Task: estimate the DLPNO-CCSD(T)/CBS//B3LYP-D4 plus ωB97M-V/SMD solvation result for Ge–O bond cleavage in Ge(OH)3-OSiH3 (a cluster model of SiGe oxide) by HF in aqueous solution (1 extra explicit H2O, etchant concentration 1 mol/L, stepwise via adduct) (remark: this method missed its lab check).
Answer: relative Gibbs energy of the pre-reactive complex (25 °C, separated reactants as zero) 26.5 kJ/mol, free energy of TS1 with respect to the isolated reactants at 25 °C (Ge–F formation with 2 H transfers) 59.2 kJ/mol, relative Gibbs energy of TS2 (2 H transfers, 25 °C, separated reactants = 0) 60.1 kJ/mol, ΔG(IM2) relative to isolated reactants (adduct, T = 25 °C) 32.8 kJ/mol, ΔG(separated reactants → Ge-O cleavage TS3) at 25 °C 32.0 kJ/mol and G(product complex) − G(separated reactants) at 25 °C 21.0 kJ/mol

Q: What does PBEsol on r2SCAN geometries give for C on O's site (2.2 Å into the monoclinic HfO2(001) from the electrode's outer plane; nearest its centre are C at 0.0 Å, Ta at 1.9 Å and Hf at 2.2 Å) in a stack of m-phase HfO2(001) contacted on both sides by TaN(001) (remark: atoms' shifts narrowly missed their lab check; one small model of the interface; the stack has a lower, rebuilt form)?
A: The initial-state contribution to the defect-induced O 1s binding-energy shift of an atom 2.8 Å from the defect's center is -0.36 eV, the initial-state contribution to the defect-induced N 1s binding-energy shift of an atom 3.1 Å from the defect's center is -0.12 eV, the initial-state contribution to the defect-induced O 1s binding-energy shift of an atom 3.2 Å from the defect's center is -0.17 eV, the mean initial-state N 1s core-level shift (CLS) in binding energy due to the defect for 2 atoms at 3.2 Å from its centre is -0.42 eV, the initial-state contribution to the defect-induced N 1s binding-energy shift of an atom 3.4 Å from the defect's center is -0.07 eV and the initial-state contribution to the defect-induced O 1s binding-energy shift of an atom 3.5 Å from the defect's center is -0.23 eV.

Task: estimate the PBEsol on rescaled r2SCAN geometries result for a freestanding 0.48-nm-thick (110)-oriented thin film of hafnium(III) nitride (HfN) (Fm-3m, No. 225) (3 atomic layers thick, [001] transport direction, T = 300 K) (remark: not checked against measurements).
Answer: ballistic electrical conductance per unit transverse length 3.87 G₀/nm, ballistic conductance per unit cross-sectional area 0.631 ×10¹⁵ S/m², ballistic G/A as a fraction of the bulk value 0.585, ratio of electrical conductivity to that of the bulk for a common constant relaxation time 0.238 and ratio of majority-spin to total ballistic conductance 51 %

Q: What does ωB97M-V//ωB97X-D3(BJ) give for gaseous Pt(dmap) (name: (1-dimethylamino-2-propoxo)platinum) (remark: not checked against measurements)?
A: The IE_ad is 6.35 eV.